Simulation summary

According to r2SCAN+rVV10, initially clean monoclinic HfO2(-111) with 10.7 HF per nm² adsorbed (simulation cell with a 1.31 nm² cross-section parallel to the surface) (remark: a rebuilt layer, which a real surface needn't reach; from a provisional projection) has an avg. ICOHP(O–Hf) before modification (intact back bonds, lifted surface O bound to 2 added H) of -6.18 eV and a post-modification average ICOHP of the intact back-bonds to Hf from a raised surface O coordinated to 2 added H of -3.23 eV.